Calculated properties

compound	symmetry	functional	net magnetization [Bohr magnetons per atom]
RbAg₃S₂	P-3m1, #164	r2SCAN+rVV10	0.00
Ti₂CuAl₅	P4/mmm, #123	r²SCAN	0.00
BaPdAg	P2₁3, #198	PBE	0.00
Li₂TaVO₆	R3, #146	HSE06	0.00
Bi₄Re₂O₁₃	Pc, #7	r2SCAN+rVV10	0.00
Cs₃GaWO₆	P2, #3	r²SCAN	0.00
Ca₂ZnP₂	Pmmn, #59	r²SCAN	0.00
K2O	Fm-3m	HSE06+D3	0.00
SrPbSn	P-3m1	r2SCAN+rVV10	0.00
disulfur dichloride (SCl)	Aea2, #41	r2SCAN+rVV10	0.00
CaPdIn₄	Pmma, #51	r²SCAN	0.00
LuTcB4	P6/mmm	r²SCAN	0.20
K₃AgW₂O₈	C2/c, #15	r²SCAN	0.00
Pd₅Ga₃	Pbam, #55	r²SCAN	0.00
NaP₅	P2₁/m, #11	r2SCAN+rVV10	0.00
SnNb5Se8	C2/m	r²SCAN	0.00
HgTl2Sb	P4/nmm	r²SCAN	0.00
Sn2SiS4	P21	r2SCAN+rVV10	0.00
Cs₂SCl₆	Fm-3m, #225	r2SCAN+rVV10	0.00
rock-salt ScAs	Fm-3m	r²SCAN	0.00
Nb2Pd	Fmmm	r2SCAN+rVV10	0.00
NaLuS2	R-3m	HSE06	0.00
Rh4H3	Fd-3m	r²SCAN	0.50
LiSbS2	C2/c	HSE06	0.00